the aqueous equilibrium [Cd(SO4)(H2O)5] ⇌ [Cd(SO4)(OH)(H2O)3]⁻ + H2O + H⁺, ligand, in any protonation state: sulfate / PBE0-D3(BJ)/SMD//B3LYP-D4 with no outer waters and a literature proton hydration energy (remark: the same calculation in ωB97M-V/SMD missed its lab check; the method's mean absolute error on like measurements is 4.1 log units) / acid ionization constant (pK_a) at 25 °C: 12.4